An In atom (bonded to 5 O; 2.35 Å from the defect) at an O vacancy (charge +2; the missing O was bonded to 3 In; nearest metals In at 2.3 Å, In at 2.5 Å, In at 2.8 Å, In at 3.2 Å and In at 3.2 Å) in a-InZnO (In:Zn = 5:1) was studied in HSE06 on r2SCAN geometries (remark: such values missed their lab check, which had only other elements; a learned potential made the glass), where its quadrupole coupling C_Q of ¹¹⁵In equals -247 MHz.
Within HSE06 on r2SCAN geometries, an In atom (bonded to 4 O; 3.77 Å from the defect) at an O vacancy holding one H (charge -1; as H on metal; the missing O was bonded to 3 In; nearest metals In at 2.1 Å, In at 2.2 Å, In at 2.3 Å, Zn at 3.1 Å and Zn at 3.2 Å) in a-InZnO (In:Zn = 1:1) (remark: such values missed their lab check, which had only other elements; a learned potential made the glass; it may ionize in a larger cell; metals trap two of the electrons, and in HSE06 such forms are almost never as stable as charge +1) is found to have a quadrupole coupling C_Q of ¹¹⁵In of -338 MHz.
Within r²SCAN, an In atom (bonded to 5 O; 2.63 Å from the defect) at interstitial H (charge +1; as a hydroxyl; nearest metals Ga at 2.4 Å, In at 2.6 Å, Ga at 2.7 Å, Zn at 2.9 Å and Ga at 3.2 Å) in a-InGaZnO (In:Ga:Zn = 1:3:2) (remark: such values missed their lab check, which had only other elements; a learned potential made the glass) is found to have a quadrupole coupling C_Q of ¹¹⁵In of -347 MHz and a field-gradient asymmetry η of 0.04.
An In atom (bonded to 5 O; 3.24 Å from the defect) at interstitial H (charge -1; as H on metal; nearest metals Zn at 1.7 Å, In at 1.8 Å, Zn at 2.8 Å, Ga at 3.1 Å and In at 3.2 Å) in a-InGaZnO (In:Ga:Zn = 3:1:1) was studied in HSE06 on r2SCAN geometries (remark: such values missed their lab check, which had only other elements; a learned potential made the glass; usually not the lowest form at this charge), where its quadrupole coupling C_Q of ¹¹⁵In equals -227 MHz.
Within r²SCAN, an In atom (bonded to 5 O at 2.10 to 2.12 Å) in a-InZnO (In:Zn = 1:3) (pristine, quenched model 5) (remark: such values missed their lab check, which had only other elements; a learned potential made the glass) is found to have a quadrupole coupling C_Q of ¹¹⁵In of 177 MHz and a field-gradient asymmetry η of 0.86.
Within LAK on r2SCAN geometries, an In atom (bonded to 5 O; to 6 O without the defect; 2.46 Å from the defect) at an O vacancy (charge 0; the missing O was bonded to 4 In; nearest metals In at 2.0 Å, In at 2.2 Å, In at 2.5 Å, In at 2.5 Å and In at 3.4 Å) in amorphous In2O3 (remark: such values missed their lab check, which had only other elements; a learned potential made the glass; it may ionize in a larger cell) is found to have a quadrupole coupling C_Q of ¹¹⁵In of 201 MHz.
An In atom (bonded to 6 O; 3.97 Å from the defect) at an O vacancy (charge 0; the missing O was bonded to 2 In and 1 Ga; nearest metals In at 1.9 Å, In at 2.1 Å, Ga at 2.1 Å, In at 3.4 Å and In at 3.5 Å) in a-InGaO (In:Ga = 3:1) was studied in LAK on r2SCAN geometries (remark: such values missed their lab check, which had only other elements; a learned potential made the glass; it may ionize in a larger cell), where its quadrupole coupling C_Q of ¹¹⁵In equals 147 MHz.
Within HSE06 on r2SCAN geometries, an In atom (neighbours O at 2.12, 2.12, 2.15, 2.15, 2.20 and 2.30 Å; nearest metal Zn at 3.02 Å; 2.78 Å from the defect) at interstitial H (charge +1; as a hydroxyl; nearest metals In at 2.5 Å, Zn at 2.6 Å, In at 2.6 Å, Zn at 2.7 Å and Zn at 2.8 Å) in a-InGaZnO (In:Ga:Zn = 2:1:3) (remark: such values missed their lab check, which had only other elements; a learned potential made the glass) is found to have a quadrupole coupling C_Q of ¹¹⁵In of -109 MHz and a field-gradient asymmetry η of 0.69.
An In atom (bonded to 5 O and 1 H; to 6 O without the defect; 2.35 Å from the defect) at an O vacancy with one H 3.4 Å away (charge -1; as H on metal; the missing O was bonded to 3 In and 1 Ga; the metals nearest to the vacant site are Ga at 1.5 Å, Zn at 1.9 Å, Ga at 2.2 Å, Zn at 3.2 Å and Ga at 3.3 Å) in amorphous InGaZnO4 was studied in r²SCAN (remark: such values missed their lab check, which had only other elements; a learned potential made the glass; metals trap two of the electrons, and in HSE06 such forms are almost never as stable as charge +1), where its quadrupole coupling C_Q of ¹¹⁵In equals -183 MHz and its field-gradient asymmetry η equals 0.70.
Within LAK on r2SCAN geometries, an In atom (bonded to 6 O; 3.96 Å from the defect) at interstitial H (charge +1; as a hydroxyl; nearest metals Zn at 2.5 Å, In at 2.6 Å, In at 2.6 Å, In at 3.3 Å and Zn at 3.4 Å) in a-InGaZnO (In:Ga:Zn = 4:1:1) (remark: such values missed their lab check, which had only other elements; a learned potential made the glass) is found to have a quadrupole coupling C_Q of ¹¹⁵In of 175 MHz.
An In atom (bonded to 6 O; 3.99 Å from the defect) at an O vacancy (charge 0; the missing O was bonded to 1 In, 2 Ga and 1 Zn; nearest metals In at 1.6 Å, Ga at 1.7 Å, Ga at 2.3 Å, Zn at 2.8 Å and Ga at 3.4 Å) in a-InGaZnO (In:Ga:Zn = 2:3:1) was studied in HSE06 on r2SCAN geometries (remark: such values missed their lab check, which had only other elements; a learned potential made the glass; the sign means little, as η is near 1), where its quadrupole coupling C_Q of ¹¹⁵In equals 257 MHz.
An In atom (bonded to 6 O; 3.61 Å from the defect) at interstitial H (charge -1; as H on metal; nearest metals In at 1.7 Å, Ga at 2.3 Å, Ga at 2.7 Å, Ga at 2.9 Å and Ga at 3.0 Å) in a-InGaO (In:Ga = 1:5) was studied in r²SCAN (remark: such values missed their lab check, which had only other elements; a learned potential made the glass; usually not the lowest form at this charge; includes a lasting rearrangement of the glass), where its quadrupole coupling C_Q of ¹¹⁵In equals -154 MHz and its field-gradient asymmetry η equals 0.09.